{"formula": "a-SiO2 with an OH site density of 4.1 sites/nm²", "case": "reaction O-[C3H9Si]* + Mo(NtBu)2(NMe2)2 → O-Mo(NtBu)2(NMe2)* + [C3H9Si]NMe2 (Mo(NtBu)2(NMe2)2 = bis(tert-butylimido)bis(dimethylamido)molybdenum) at a full inhibitor layer of (dimethylamino)trimethylsilane (bound by SiMe3(NMe2) + H* → SiC3H9* + C2H7N; 2.8 per nm²), less one molecule per cell,, 1.45 nm² of surface per supercell", "xc": "r2SCAN+rVV10", "remark": "not checked against measurements; an unconfirmed saddle; one patch of a glass that a learned potential made; the slab has a lower form", "transition-state energy (relative to the separated reactants) [eV]": 1.33, "activation barrier (from the adsorbed state) [eV]": 2.07}